Simulation summary

PET-OMAD-S (machine-learned potential) gives pyrite-type PdSe$_2$(001) surface (film thickness 9.3 Å) a γ$_{surf}$ of 0.32 J m⁻². DFT-PBE predicts that the (11-20) surface of Pb4GeSeTe4 [R3m] (6.6 Å film) (remark: doubtful: it includes the strain energy of another functional's geometry) has a γ$_{surf}$ of 0.34 J m⁻². PET-OMat-S (machine-learned potential) predicts that orthorhombic ZrRuP(010) surface [Pnma, #62] (film thickness 5.8 Å) has a γ$_{surf}$ of 2.18 J m⁻². RPBE predicts that trigonal InAl$_2$P$_2$As(11$\bar{2}$0) surface [P3m1, #156] (film thickness 4.0 Å) (remark: doubtful: it includes the strain energy of another functional's geometry) has a γ$_{surf}$ of 0.45 J m⁻². optB88-vdW predicts that tetragonal AlWMo(100) surface [I4mm, #107] (film thickness 8.1 Å) (remark: doubtful: it includes the strain energy of another functional's geometry) has a γ$_{surf}$ of 2.96 J m⁻². PET-OMat-S (machine-learned potential) predicts that alpha-Sr$_2$VO$_4$(001) surface [I4/mmm, #139] (film thickness 18.9 Å) has a γ$_{surf}$ of 0.57 J m⁻². DFT-PBE gives trigonal Al$_2$GaAs$_3$(11$\bar{2}$0) surface [P3m1, #156] (film thickness 6.0 Å) (remark: doubtful: it includes the strain energy of another functional's geometry) a γ$_{surf}$ of 0.71 J m⁻². PET-OMat-S (machine-learned potential) predicts that the (010) surface of CuAl3 [R-3m] (7.0 Å film) has a γ$_{surf}$ of 1.00 J m⁻². SevenNet-l3i5 (machine-learned potential) gives monoclinic ordered CoGe$_{0.5}$Si$_{0.5}$(001) surface [P2$_1$, #4] (film thickness 9.0 Å) a γ$_{surf}$ of 1.58 J m⁻². DFT-PBE gives the (311) surface of Co [Fm-3m] (13.8 Å film) a γ$_{surf}$ of 2.56 J m⁻². When Co (Fm-3m) is measured, the mean surface energy is 2.282 J/m² (high temperature, near melting point). MACE-MPA-0 (machine-learned potential) gives tetragonal CoNi$_2$Cu$_2$(110) surface [I4/mmm, #139] (film thickness 5.3 Å) a γ$_{surf}$ of 2.05 J m⁻². SevenNet-l3i5 (machine-learned potential) predicts that hexagonal MnNiAl(11$\bar{2}$0) surface [P6$_3$/mmc, #194] (film thickness 6.2 Å) has a γ$_{surf}$ of 1.84 J m⁻². DFT-r2SCAN predicts that tetragonal Ti$_2$HfCN$_2$(110) surface [I4/mmm, #139] (film thickness 4.4 Å) has a γ$_{surf}$ of 1.59 J m⁻². DFT-r2SCAN gives MnP-type NiSi(001) surface (film thickness 11.3 Å) (remark: doubtful: it includes the strain energy of another functional's geometry) a γ$_{surf}$ of 2.05 J m⁻². MACE-MPA-0 (machine-learned potential) predicts that the (110) surface of Li2AgAl [F-43m] (8.8 Å film) has a γ$_{surf}$ of 0.78 J m⁻². SevenNet-l3i5 (machine-learned potential) gives rhombohedral ordered GaP$_{0.25}$As$_{0.75}$(11$\bar{2}$0) surface [R3m, #160] (film thickness 10.1 Å) a γ$_{surf}$ of 0.57 J m⁻². WC gives the (11-20) surface of Al2CTe [R3m] (5.4 Å film) (remark: doubtful: it includes the strain energy of another functional's geometry) a γ$_{surf}$ of 0.86 J m⁻². SevenNet-l3i5 (machine-learned potential) predicts that trigonal NiCo$_2$Si$_6$(11$\bar{2}$0) surface [P$\bar{3}$m1, #164] (film thickness 5.6 Å) has a γ$_{surf}$ of 1.56 J m⁻². PET-MAD-S 1.6 (machine-learned potential) predicts that monoclinic ordered Cs$_{0.8}$Rb$_{0.2}$F(010) surface [C2/m, #12] (film thickness 6.4 Å) has a γ$_{surf}$ of 0.35 J m⁻². DFT-PBEsol predicts that D023 HfAl$_3$(100) surface (film thickness 10.0 Å) (remark: doubtful: it includes the strain energy of another functional's geometry) has a γ$_{surf}$ of 1.94 J m⁻². DFT-PBEsol gives alpha-Fe(111) surface (film thickness 12.1 Å) a γ$_{surf}$ of 3.22 J m⁻². When Fe (δ, Im-3m) is measured, the mean surface energy is 2.08 J/m² (at the melting point). DFT-PBEsol predicts that monoclinic SnSi$_3$CGe$_3$(010) surface [Cm, #8] (film thickness 5.7 Å) (remark: doubtful: it includes the strain energy of another functional's geometry) has a γ$_{surf}$ of 0.92 J m⁻². DFT (LDA) predicts that rock-salt NaBr(110) surface [Fm$\bar{3}$m, #225] (film thickness 4.2 Å) has a γ$_{surf}$ of 0.33 J m⁻². When NaBr (Fm-3m) is measured, the surface energy is 0.178 J/m² ((001) face, extrapolated to 0 K, cleavage or contact angle). DFT-PBE gives the (11-20) surface of BaSb2O6 [P-31m] (5.4 Å film) a γ$_{surf}$ of 0.81 J m⁻². DFT (LDA) predicts that CaF2-type NiSi$_2$(111) surface (film thickness 15.6 Å) (remark: doubtful: it includes the strain energy of another functional's geometry) has a γ$_{surf}$ of 1.34 J m⁻². DFT-PBEsol predicts that tetragonal NaAgO(110) surface [I4/mmm, #139] (film thickness 6.6 Å) has a γ$_{surf}$ of 0.33 J m⁻². MACE-MPA-0 (machine-learned potential) predicts that orthorhombic In$_2$AlPAs$_2$(010) surface [Imm2, #44] (film thickness 18.7 Å) has a γ$_{surf}$ of 0.47 J m⁻². EAM (force field) gives monoclinic TaW(100) surface [P2/m, #10] (film thickness 9.4 Å) a γ$_{surf}$ of 2.93 J m⁻². DFT-r2SCAN gives monoclinic ordered Hf$_{0.5}$Ti$_{0.5}$Si(010) surface [P2$_1$/m, #11] (film thickness 5.6 Å) (remark: doubtful: it includes the strain energy of another functional's geometry) a γ$_{surf}$ of 1.92 J m⁻². PBE+D3(BJ) gives ilmenite-type ZnSnO$_3$(0001) surface (film thickness 14.3 Å) (remark: doubtful: it includes the strain energy of another functional's geometry) a γ$_{surf}$ of 0.69 J m⁻². DFT-PBE gives hexagonal ZrN(10$\bar{1}$0) surface [P6$_3$/mmc, #194] (film thickness 8.2 Å) (remark: doubtful: it includes the strain energy of another functional's geometry) a γ$_{surf}$ of 2.04 J m⁻². DFT-PBE predicts that rhombohedral NiAl$_3$(11$\bar{2}$0) surface [R$\bar{3}$m, #166] (film thickness 5.7 Å) has a γ$_{surf}$ of 1.22 J m⁻².